First-principles data

Crystal	Space group	Method	Result	experiment
FePd₅H	Cm	r2SCAN	mass per unit volume 10.84 g/cm³; energy above the lowest-energy combination of other phases 52 meV per atom; atomisation energy per atom 4.01 eV per atom; N(EF) 0.44 per eV per atom	-
Ba₂Yb(BO₃)₂	C2/m	r2SCAN	mass per unit volume 6.11 g/cm³; energy above the lowest-energy combination of other phases -34 meV per atom; atomisation energy per atom 6.29 eV per atom; N(EF) 0.07 per eV per atom	-
LaAuSn	P63/mmc	r2SCAN	mass per unit volume 9.34 g/cm³; energy above the lowest-energy combination of other phases 28 meV per atom; atomisation energy per atom 4.47 eV per atom; N(EF) 0.42 per eV per atom	-
HBO₂ (metaboric acid)	Cc	r2SCAN	mass per unit volume 2.65 g/cm³; atomisation energy per atom 5.46 eV per atom	HBO2 (phase not stated): density 2.486 g/cm³
Rb₂PtAs₂	Cmmm	PBE	mass per unit volume 5.39 g/cm³; energy above the lowest-energy combination of other phases 72 meV per atom; atomisation energy per atom 3.03 eV per atom; N(EF) 0.95 per eV per atom	-
BaZnSi	P6₃/mmc	r²SCAN+rVV10	mass per unit volume 4.82 g/cm³; energy above the lowest-energy combination of other phases -22 meV per atom; atomisation energy per atom 3.38 eV per atom; N(EF) 0.22 per eV per atom	-
K₂LiNbO₄	Pc	r2SCAN	mass per unit volume 2.99 g/cm³; atomisation energy per atom 5.08 eV per atom	-
KMn₆O₁₂	P1̄	r²SCAN+U	mass per unit volume 3.29 g/cm³; energy above the lowest-energy combination of other phases 64 meV per atom	-